DFT-r2SCAN gives monoclinic Na3InZrSiO12P2 (space group Cc) a net magnetization of 0.0 μ_B/atom.
DFT-r2SCAN predicts that orthorhombic Zn5Pd6Mn (space group Cmmm) has a maximum atomic magnetic moment μ_max of 4.13 μ_B, a J_s of 0.00 T, a spin polarization ratio at the Fermi energy (absolute value) of 0.00 % and an energy by which FM order is favored over the best competing order of -35 meV per magnetic atom.